First-principles data

- YNiCuZn (R3m, rhombohedral): GGA-PBEsol elastic constant C13 56.51 GPa, elastic constant C33 115.8 GPa, elastic constant C44 31.49 GPa, Drude plasma energy (mean over directions) 5.481 eV, Drude plasma energy (in the basal plane) 6.156 eV, Drude plasma energy (along c) 3.788 eV
- Na₂CdSiSe₄ (I4̄2m, tetragonal): PBEsol+D4 elastic constant C13 17.35 GPa, elastic constant C33 90.86 GPa, elastic constant C44 11.67 GPa, Poisson's ratio (Hill average) 0.309, longitudinal speed of sound in a polycrystal 3.354 km/s, transverse speed of sound in a polycrystal 1.762 km/s
- Be₂Cd₂STe₃ (P4̄m2, tetragonal): GGA-PBEsol elastic constant C13 44.59 GPa, elastic constant C33 81.60 GPa, elastic constant C44 22.83 GPa, Poisson's ratio (Hill average) 0.330, longitudinal speed of sound in a polycrystal 3.914 km/s, transverse speed of sound in a polycrystal 1.973 km/s
- Rh₂IrSb (I4/mmm, tetragonal): GGA-PBEsol elastic constant C13 201.8 GPa, elastic constant C33 356.0 GPa, elastic constant C44 88.89 GPa, Poisson's ratio (Hill average) 0.389
- Sr₂Ca₂Bi₂S (I4/mmm, tetragonal): AM05 elastic constant C13 12.86 GPa, elastic constant C33 81.40 GPa, elastic constant C44 17.66 GPa, Poisson's ratio (Hill average) 0.226, longitudinal speed of sound in a polycrystal 3.701 km/s, transverse speed of sound in a polycrystal 2.203 km/s
- Zn₂SnS₄ (I4̄, tetragonal): HSE elastic constant C13 28.06 GPa, elastic constant C33 60.24 GPa, elastic constant C44 32.09 GPa, Poisson's ratio (Hill average) 0.247, longitudinal speed of sound in a polycrystal 4.319 km/s, transverse speed of sound in a polycrystal 2.503 km/s
- Rh₂Fe₃ (I4/mmm, tetragonal): GGA-PBEsol elastic constant C13 170.9 GPa, elastic constant C33 278.4 GPa, elastic constant C44 120.0 GPa, largest spin moment on one atom 3.138 μB, Poisson's ratio (Hill average) 0.316, longitudinal speed of sound in a polycrystal 5.718 km/s
- LiAgAl2S4 (I-4): GGA-PBEsol elastic constant C13 51.06 GPa, elastic constant C33 74.44 GPa, elastic constant C44 30.78 GPa, Poisson's ratio (Hill average) 0.334, longitudinal speed of sound in a polycrystal 5.362 km/s, transverse speed of sound in a polycrystal 2.678 km/s
- ordered Mg₀.₅Zn₀.₅Y (P4/mmm, tetragonal): HSE elastic constant C13 46.34 GPa, elastic constant C33 52.92 GPa, elastic constant C44 51.03 GPa, Poisson's ratio (Hill average) 0.303, longitudinal speed of sound in a polycrystal 4.262 km/s, transverse speed of sound in a polycrystal 2.266 km/s
- TiRh₂Ga (I4/mmm, tetragonal): HSE elastic constant C13 175.6 GPa, elastic constant C33 321.6 GPa, elastic constant C44 114.4 GPa, Poisson's ratio (Hill average) 0.297, longitudinal speed of sound in a polycrystal 6.135 km/s, transverse speed of sound in a polycrystal 3.297 km/s
- InAlTe2 (R-3m): GGA-PBEsol elastic constant C13 30.81 GPa, elastic constant C33 38.68 GPa, elastic constant C44 24.53 GPa, Drude plasma energy (mean over directions) 3.761 eV, Drude plasma energy (in the basal plane) 3.538 eV, Drude plasma energy (along c) 4.173 eV
- Zn2SiO4 (I-42m): AM05+U elastic constant C13 98.69 GPa, elastic constant C33 140.9 GPa, elastic constant C44 67.43 GPa, Poisson's ratio (Hill average) 0.328, longitudinal speed of sound in a polycrystal 6.045 km/s, transverse speed of sound in a polycrystal 3.058 km/s
- LuTiN₂ (R3̄m, rhombohedral): GGA-PBEsol elastic constant C13 131.3 GPa, elastic constant C33 467.7 GPa, elastic constant C44 191.4 GPa, Drude plasma energy (mean over directions) 5.568 eV, Drude plasma energy (in the basal plane) 5.416 eV, Drude plasma energy (along c) 5.862 eV
- ordered AlAs₀.₂₅Sb₀.₇₅ (I4̄2m, tetragonal): GGA-PBEsol elastic constant C13 43.59 GPa, elastic constant C33 85.86 GPa, elastic constant C44 39.57 GPa, Poisson's ratio (Hill average) 0.273, Vickers hardness (empirical estimate) 4.661 GPa, longitudinal speed of sound in a polycrystal 4.899 km/s
- Ni₃In (I4/mmm, tetragonal): HSE elastic constant C13 156.8 GPa, elastic constant C33 188.4 GPa, elastic constant C44 92.58 GPa, Poisson's ratio (Hill average) 0.355, longitudinal speed of sound in a polycrystal 4.979 km/s, transverse speed of sound in a polycrystal 2.359 km/s
- LuOH (R3̄m, rhombohedral): HSE elastic constant C13 69.45 GPa, elastic constant C33 189.0 GPa, elastic constant C44 69.10 GPa, Poisson's ratio (Hill average) 0.280, longitudinal speed of sound in a polycrystal 4.815 km/s, transverse speed of sound in a polycrystal 2.663 km/s